| Formula | Symmetry | Case | Theory | Remark | Result | experiment |
|---|---|---|---|---|---|---|
| HfNb2VN4 | P3m1, trigonal | neutral hafnium on the niobium site (Hf_Nb) (site 1 of 2), 32-atom supercell, referenced to the pure elements | GGA-PBEsol | - | formation energy E_f -0.79 eV | - |
| NbRh | P4/mmm, tetragonal | (101)-oriented surface, t_film = 6.8 Å | r²SCAN+D3(BJ) | - | calculated electronic band gap 0.00 eV | bulk NbRh (L1_0, P4/mmm): band gap = 0 eV (a metal, no gap) |
| ordered HfSe1.75Te0.25 | P3m1, trigonal | antimony replacing selenium (Sb_Se) (site 6 of 7), substitution level 1/21 | rVV10 | - | N(E) within ~0.4 eV of EF 0.257 states/eV per atom | - |
| Nb2Fe3Co | R-3m, rhombohedral | nickel replacing iron (Ni_Fe), substitution level 1/12 | PBEsol+DMFT | - | largest lasting magnetic moment of any d shell in the paramagnetic regime 0.674 μ_B; maximum short-time (τ = 0) d-shell moment 1.914 μ_B | - |
| Ag2GeS2Se | Cmc21, orthorhombic | (100)-oriented surface, t_film = 17.7 Å | HSE12s | - | calculated electronic band gap 1.93 eV | - |
| Mn2Rh6B | Fm-3m, cubic | neutral native boron interstitial (B_i), 36-atom supercell | HSE06 | doubtful: the result may have an error that comes from the set-up or the analysis | maximum local spin moment 4.375 μ_B | - |
| RuAl2 | I4/mmm | Mn substituting for Al, 1 in 32 | r²SCAN | - | substitution energy E_sub 1.06 eV | - |
| SrBe2N2 | I4/mcm, tetragonal | (100)-oriented surface, t_film = 11.2 Å | PET-OMat-S (machine-learned potential) | - | surface energy per unit area 1.98 J/m^2 | - |
| Mn2FeGa | Fm-3m, cubic | - | r²SCAN | doubtful: it includes the strain energy of another functional's geometry | formation enthalpy -0.06 eV atom⁻¹ | - |
| AgGaP2Se6 | P-31c, trigonal | tin replacing gallium (Sn_Ga), substitution level 1/4 | HSE06+D3(BJ) | - | calculated largest eigenvalue gap in the neighborhood of the Fermi level 0.664 eV; calculated ε(lowest unoccupied) − ε(highest occupied) 0.000 eV | undoped AgGaP2Se6 (α, orthorhombic, Pbca): band gap = 2.6 eV |
| RhCo3Pt2 | P-3m1, trigonal | (10-10)-oriented surface, t_film = 9.2 Å | SOGGA | - | N(E) within ~0.2 eV of EF 1.247 states/eV per atom; spin polarisation in the vicinity of the Fermi level -53.61 %; maximum local spin moment 2.008 μ_B | - |
| BaInCrF6 | P3m1, trigonal | zinc replacing indium (Zn_In), substitution level 1/6 | GGA-PBEsol | - | total magnetization of the cell 19 μ_B; maximum local spin moment 2.488 μ_B | - |
| Hf3ZrC4 | P4/mmm | Sc substituting for Hf (site 1 of 2), 1 in 12 | HSE06 | - | N(E) within ~0.4 eV of EF 0.127 states/eV per atom | - |
| TiV2 | I4/mmm, tetragonal | (110)-oriented surface, t_film = 6.4 Å | GGA-PBEsol | - | surface energy per unit area 2.40 J/m^2 | - |
| BaCaMgAu2 | I-4m2, tetragonal | silver replacing magnesium (Ag_Mg), substitution level 1/5 | r²SCAN+SOC | doubtful: it includes the strain energy of another functional's geometry | substitution energy E_sub -0.01 eV | - |
| Au8Ag3Al2 | Cmmm | (010) surface, 14.9 Å film | r²SCAN | doubtful | N(E) within ~0.2 eV of EF 0.230 states/eV per atom | - |
| rock-salt CdS | Fm-3m, cubic | vanadium replacing cadmium, 12.5% V-doped | r²SCAN | - | total magnetization of the cell 2.962 μ_B; maximum local spin moment 2.633 μ_B | - |
| Ga4SiO8 | C2/m | (001) surface, 22.6 Å film | r²SCAN+D3(BJ) | - | EA 5.09 eV | - |
| Sc2CuGe2 | C2/m, monoclinic | (010)-oriented surface, t_film = 6.0 Å | HSE06 | - | calculated electronic band gap 0.00 eV | - |
| Hg2Zn3CdS2Se4 | P1 | - | SG4 | - | orientationally averaged effective hole mass (harmonic average) 0.136 m0; ΔH_mix relative to HgZn2SSe2 (Cm) and HgCd2SSe2 (Cm) 2.334 meV/atom | - |
| FeGe2 | P42/mnm, tetragonal | - | SCAN | - | atomic volume 16.1 Å³/atom | - |
| YIr2GaSi | P4/nmm, tetragonal | - | r²SCAN+SOC | - | formation enthalpy -1.03 eV atom⁻¹ | - |
| Sr4Ca3Au2 | C2/m, monoclinic | (010)-oriented surface, t_film = 6.2 Å | GGA-PBEsol | - | electron work function 2.70 eV | - |
| In3Te | P4/mmm, tetragonal | (110)-oriented surface, t_film = 8.3 Å | HSE06 | doubtful | N(E) within ~0.2 eV of EF 0.244 states/eV per atom | - |